* α-cristobalite SiO2(101) with 4.9 single silanols per nm², reaction O-Zr(NMe2)2(OH)* + H2O → O-Zr(NMe2)(OH)2* + HNMe2 (co-reactant's ligand exchange; following O-H* + Zr(NMe2)4 → O-Zr(NMe2)3* + HNMe2 and then O-Zr(NMe2)3* + H2O → O-Zr(NMe2)2(OH)* + HNMe2; the grafted Zr is bonded to one O and one OH of the surface), 1.63 nm² cell: rev-vdW-DF2//r²SCAN+rVV10 (remark: r2SCAN+rVV10 missed its lab check on barriers; a barrierless path may exist; a lower path may exist) energy barrier relative to the adsorbed reactants 0.42 eV, energy of the activated complex with the isolated reactants taken as zero -0.36 eV, Ea,rev (from adsorbed products) 0.87 eV, effective barrier with desorption included (largest climb from any state to a later one along the reaction path) 0.87 eV
* hydroxylated monoclinic HfO2(001) surface (7.6 bridging OH/nm²), N atom (bonded to 2 H and C, and to Hf of the surface; donating an H bond to O) of intact adsorbed aniline, surface coverage 0.95 nm⁻²: r²SCAN+rVV10 bonded N–H distance 1.02 Å, bonded N–C distance 1.42 Å, N–Hf bond length to the surface 2.43 Å, H···O distance as donor D in D–H···O 2.15 Å, height above the topmost non-hydrogen atom of the adsorbate-free surface 1.0 Å